First-principles data

When orthorhombic Ba2Sn3Sb (space group Fmmm, no. 69) is calculated with r²SCAN, the absorption of a small sphere in water (400 to 700 nm) is 16 μm²/μm³ and the absorption of a small sphere in water (700 to 1350 nm) is 10 μm²/μm³.

When orthorhombic RhPt3Ga2 (space group Pmc21, no. 26) is calculated with r²SCAN, the absorption of a small sphere in water (400 to 700 nm) is 16 μm²/μm³ and the absorption of a small sphere in water (700 to 1350 nm) is 3.9 μm²/μm³.

When monoclinic Ta2IrSe6 (space group C2/m, no. 12) is calculated with r2SCAN+rVV10, the absorption of a small sphere in water (400 to 700 nm) is 6.9 μm²/μm³ and the absorption of a small sphere in water (700 to 1350 nm) is 4.1 μm²/μm³.

When tetragonal Mg2Pt9Bi (space group P4/mmm, no. 123) is calculated with r²SCAN, the absorption of a small sphere in water (400 to 700 nm) is 11 μm²/μm³ and the absorption of a small sphere in water (700 to 1350 nm) is 3.3 μm²/μm³.

We ran r²SCAN on tetragonal SrCaSbF2 (space group I4mm, no. 107) and found that its absorption of a small sphere in water (400 to 700 nm) is 38 μm²/μm³ and its absorption of a small sphere in water (700 to 1350 nm) is 2.8 μm²/μm³.

We ran r²SCAN on Ca5MgCu2 (space group Immm) and found that its absorption of a small sphere in water (400 to 700 nm) is 55 μm²/μm³ and its absorption of a small sphere in water (700 to 1350 nm) is 4.6 μm²/μm³.

We ran r²SCAN on TaNb2Sn (space group P42/mmc) and found that its absorption of a small sphere in water (400 to 700 nm) is 11 μm²/μm³ and its absorption of a small sphere in water (700 to 1350 nm) is 4.6 μm²/μm³.

We ran r²SCAN on Ca4Ni2Zn3 (space group C2/m) and found that its absorption of a small sphere in water (400 to 700 nm) is 28 μm²/μm³ and its absorption of a small sphere in water (700 to 1350 nm) is 6.0 μm²/μm³.

When AcCuSb2 (space group P4/nmm) is calculated with r2SCAN+rVV10, the absorption of a small sphere in water (400 to 700 nm) is 11 μm²/μm³ and the absorption of a small sphere in water (700 to 1350 nm) is 8.3 μm²/μm³.

We ran r²SCAN on triclinic Pt5Cu3 (space group P1, no. 1) and found that its absorption of a small sphere in water (400 to 700 nm) is 14 μm²/μm³ and its absorption of a small sphere in water (700 to 1350 nm) is 2.6 μm²/μm³.

When tetragonal MoMnGe (space group I4/mmm, no. 139) is calculated with r²SCAN, the absorption of a small sphere in water (400 to 700 nm) is 13 μm²/μm³ and the absorption of a small sphere in water (700 to 1350 nm) is 5.5 μm²/μm³.

We ran r²SCAN on tetragonal FeNiRh (space group I4mm, no. 107) and found that its absorption of a small sphere in water (400 to 700 nm) is 11 μm²/μm³ and its absorption of a small sphere in water (700 to 1350 nm) is 3.5 μm²/μm³.

When tetragonal BaNiGe3 (space group I4mm, no. 107) is calculated with r²SCAN, the absorption of a small sphere in water (400 to 700 nm) is 14 μm²/μm³ and the absorption of a small sphere in water (700 to 1350 nm) is 5.8 μm²/μm³.

We ran r²SCAN on tetragonal MgAu2Bi (space group P4/mmm, no. 123) and found that its absorption of a small sphere in water (400 to 700 nm) is 11 μm²/μm³ and its absorption of a small sphere in water (700 to 1350 nm) is 4.0 μm²/μm³.

When orthorhombic ScAu2Sn (space group Cmcm, no. 63) is calculated with r²SCAN, the absorption of a small sphere in water (400 to 700 nm) is 13 μm²/μm³ and the absorption of a small sphere in water (700 to 1350 nm) is 4.3 μm²/μm³.

We ran r²SCAN on Mg2RhIrO8 (space group Cmmm) and found that its absorption of a small sphere in water (400 to 700 nm) is 24 μm²/μm³ and its absorption of a small sphere in water (700 to 1350 nm) is 5.0 μm²/μm³.